First-principles data

Within r2SCAN, a Ga atom (bonded to 4 O; 2.91 Å from the defect) at an O vacancy holding two H (charge +2; as one H on metal and a hydroxyl; the missing O was bonded to 2 In and 1 Ga; nearest metals Ga at 1.9 Å, In at 2.3 Å, In at 2.4 Å, In at 3.4 Å and Ga at 3.5 Å) in a-InGaO (In:Ga = 1:2) (remark: not checked against measurements; a learned potential made the glass; includes a lasting rearrangement of the glass; without the cell's charged background, about 0.2 eV higher per unit of positive charge; with the core hole its sign may differ) is found to have an initial-state Ga 1s core-level shift (CLS) from the mean Ga binding energy in the defect-free film of 0.09 eV and an initial-state ΔBE(Ga 1s) vs. the same atom without the defect of -0.02 eV.
A Ga atom (bonded to 4 O; 3.49 Å from the defect) at an O vacancy (charge 0; the missing O was bonded to 1 In and 2 Ga; nearest metals Ga at 1.7 Å, Ga at 1.8 Å, In at 2.6 Å, In at 3.2 Å and Zn at 3.5 Å) in amorphous oxide with a metal composition of In:Ga:Zn = 2:3:1 was studied in r2SCAN (remark: not checked against measurements; a learned potential made the glass; with the core hole its sign may differ), where its initial-state Ga 1s core-level shift (CLS) from the mean Ga binding energy in the defect-free film equals 0.18 eV and its initial-state ΔBE(Ga 1s) vs. the same atom without the defect equals -0.11 eV.
Within r2SCAN, a Ga atom (bonded to 4 O; 3.19 Å from the defect) at interstitial H (charge -1; as a hydroxyl; nearest metals Ga at 2.4 Å, Ga at 2.4 Å, Ga at 2.5 Å, In at 2.6 Å and Ga at 2.8 Å) in amorphous oxide with a metal composition of In:Ga:Zn = 1:4:1 (remark: not checked against measurements; a learned potential made the glass; metals trap two of the electrons, and in HSE06 such forms are almost never as stable as charge +1; includes a lasting rearrangement of the glass; without the cell's charged background, about 0.2 eV higher per unit of positive charge; with the core hole its sign may differ) is found to have an initial-state Ga 1s core-level shift (CLS) from the mean Ga binding energy in the defect-free film of -0.21 eV and an initial-state ΔBE(Ga 1s) vs. the same atom without the defect of 0.04 eV.
A Ga atom (bonded to 4 O; 2.67 Å from the defect) at interstitial H (charge +1; as a hydroxyl; nearest metals Ga at 2.4 Å, Ga at 2.7 Å, In at 2.8 Å, In at 2.8 Å and In at 2.8 Å) in a-InGaO (In:Ga = 1:1) was studied in r2SCAN (remark: not checked against measurements; a learned potential made the glass; without the cell's charged background, about 0.2 eV higher per unit of positive charge; with the core hole its sign may differ), where its initial-state Ga 1s core-level shift (CLS) from the mean Ga binding energy in the defect-free film equals -0.17 eV and its initial-state ΔBE(Ga 1s) vs. the same atom without the defect equals 0.23 eV.
Within r2SCAN, a Ga atom (bonded to 4 O; 2.82 Å from the defect) at interstitial H (charge -1; as a hydroxyl; nearest metals Ga at 2.3 Å, Ga at 2.8 Å, Ga at 2.8 Å, Ga at 2.8 Å and Ga at 3.2 Å) in a-InGaO (In:Ga = 1:5) (remark: not checked against measurements; a learned potential made the glass; the structure isn't a minimum in HSE06; metals trap two of the electrons, and in HSE06 such forms are almost never as stable as charge +1; without the cell's charged background, about 0.2 eV higher per unit of positive charge; with the core hole its sign may differ) is found to have an initial-state Ga 1s core-level shift (CLS) from the mean Ga binding energy in the defect-free film of -0.21 eV and an initial-state ΔBE(Ga 1s) vs. the same atom without the defect of -0.07 eV.
A Ga atom (bonded to 4 O; 3.31 Å from the defect) at an O vacancy holding two H (charge 0; as two H on metals; the missing O was bonded to 3 Ga; nearest metals Ga at 1.7 Å, Ga at 1.9 Å, Ga at 2.3 Å, Ga at 3.3 Å and Ga at 3.4 Å) in a-GaZnO (Ga:Zn = 5:1) was studied in r2SCAN (remark: not checked against measurements; a learned potential made the glass; with the core hole its sign may differ), where its initial-state Ga 1s core-level shift (CLS) from the mean Ga binding energy in the defect-free film equals 0.34 eV and its initial-state ΔBE(Ga 1s) vs. the same atom without the defect equals -0.05 eV.
Within r2SCAN, a Ga atom (neighbours O at 1.91, 1.93, 2.05, 2.10 and 2.12 Å; H at 1.76 Å; nearest metal Ga at 2.99 Å; 1.76 Å from the defect) at an O vacancy with one H 3.6 Å away (charge -1; as H on metal; the missing O was bonded to 2 In and 1 Ga; the metals nearest to the vacant site are Zn at 1.5 Å, In at 1.9 Å, Zn at 2.1 Å, Zn at 2.6 Å and Ga at 3.0 Å) in amorphous InGaZnO₄ cooled from the melt at 270 K/ps (remark: not checked against measurements; a learned potential made the glass; metals trap two of the electrons, and in HSE06 such forms are almost never as stable as charge +1; includes a lasting rearrangement of the glass; without the cell's charged background, about 0.2 eV higher per unit of positive charge; with the core hole its sign may differ) is found to have an initial-state Ga 1s core-level shift (CLS) from the mean Ga binding energy in the defect-free film of 0.19 eV and an initial-state ΔBE(Ga 1s) vs. the same atom without the defect of -0.12 eV.
A Ga atom (neighbours O at 1.90, 1.93, 2.04, 2.05, 2.10 and 2.12 Å; nearest metal Ga at 2.87 Å; 2.66 Å from the defect) at interstitial H (charge +1; as a hydroxyl; nearest metals Ga at 2.3 Å, Ga at 2.6 Å, Ga at 2.7 Å, Ga at 2.7 Å and Ga at 2.9 Å) in amorphous-phase Ga₂O₃ was studied in r2SCAN (remark: not checked against measurements; a learned potential made the glass; without the cell's charged background, about 0.2 eV higher per unit of positive charge; with the core hole its sign may differ), where its initial-state Ga 1s core-level shift (CLS) from the mean Ga binding energy in the defect-free film equals 0.37 eV and its initial-state ΔBE(Ga 1s) vs. the same atom without the defect equals 0.55 eV.
Within r2SCAN, a Ga atom (bonded to 4 O; 3.37 Å from the defect) at an O vacancy holding one H (charge +1; as H on metal; the missing O was bonded to 2 Ga and 1 Zn; nearest metals Zn at 1.9 Å, Ga at 2.0 Å, Ga at 2.5 Å, Ga at 3.1 Å and Ga at 3.2 Å) in a-GaZnO (Ga:Zn = 2:1) (remark: not checked against measurements; a learned potential made the glass; without the cell's charged background, about 0.2 eV higher per unit of positive charge; with the core hole its sign may differ) is found to have an initial-state Ga 1s core-level shift (CLS) from the mean Ga binding energy in the defect-free film of 0.06 eV and an initial-state ΔBE(Ga 1s) vs. the same atom without the defect of 0.02 eV.
Within r2SCAN, a Ga atom (bonded to 4 O; 1.65 Å from the defect) at an O vacancy (charge +2; the missing O was bonded to 2 In and 1 Ga; nearest metals Ga at 1.7 Å, In at 2.1 Å, In at 2.3 Å, In at 3.2 Å and Ga at 3.3 Å) in amorphous oxide with a metal composition of In:Ga:Zn = 3:1:1 (remark: not checked against measurements; a learned potential made the glass; without the cell's charged background, about 0.2 eV higher per unit of positive charge; with the core hole its sign may differ) is found to have an initial-state Ga 1s core-level shift (CLS) from the mean Ga binding energy in the defect-free film of 0.38 eV and an initial-state ΔBE(Ga 1s) vs. the same atom without the defect of 0.47 eV.